[rev-vdW-DF2] HfNb2 (P-6m2): enthalpy of formation = 0.23 eV per atom
[r²SCAN-L] rhombohedral ordered ZnS0.5Te0.5 (R3m), +3% equibiaxial strain in (10-10): theoretical energy band gap = 0.33 eV [measured: unstrained ZnS0.5Te0.5 (alloy): band gap 2.36 eV]
[DFT-r2SCAN] ScV2N2 (Immm): electronic density of states near the Fermi level (within about 0.2 eV) = 0.467 states/eV per atom, polarization-averaged intraband plasma energy = 4.026 eV, mean ρ0 × λ over crystal directions = 12.99 10⁻¹⁶ Ω m²
[DFT-PBEsol] rhombohedral ordered Cd0.2Hg0.2Zn0.6S (R3m): lowest q = 0 optical phonon frequency ν_opt (minus sign if imaginary) = 25.69 cm-1